Calculated properties

We ran SevenNet-l3i5 (machine-learned potential) on W3Ta4 [P6/mmm] and found that its bulk modulus is 224 GPa.
We ran PBEsol on Zn3Pd2Mg [P6/mmm] and found that its bulk modulus is 114 GPa.
When IrFeSrP2 [I-4m2] is calculated with MACE-MPA-0 (machine-learned potential), the bulk modulus is 84 GPa.
We ran HSE06 on GaCa2Sr [P4/mmm] and found that its bulk modulus is 21 GPa.
We ran PBEsol on ScLuRb2S4 [P-3m1] and found that its bulk modulus is 50 GPa.
When ZnAgBaAs2 [I-4m2] is calculated with PBEsol, the bulk modulus is 60 GPa.
We ran r2SCAN on Bi5SbO8S [P1] and found that its bulk modulus is 23 GPa.
We ran PBEsol on LaKSe2 [P6_3/mmc] and found that its bulk modulus is 34 GPa.